{"formula": "amorphous Ga-Zn oxide (Ga:Zn = 1:1)", "case": "Zn atom (bonded to 4 O; 2.49 Å from the defect) at interstitial H (charge +1; as a hydroxyl; nearest metals Zn at 2.3 Å, Zn at 2.4 Å, Zn at 2.5 Å, Zn at 2.8 Å and Zn at 3.2 Å)", "xc": "HSE06 on r2SCAN geometries", "remark": "such values missed their lab check; a learned potential made the glass", "⁶⁷Zn C_Q [MHz]": -8.1}
{"formula": "reaction Mo(acac)3(g) + 9/2 N2H4(g) → Mo(s) + 9 HCN(g) + 6 CO(g) + 15 H2(g)", "case": "acac: acetylacetonate", "xc": "ωB97M(2) with measured sublimation enthalpies", "remark": "the same calculation in ωB97M-V missed its lab check", "enthalpy of reaction at 298 K [eV]": 13.91}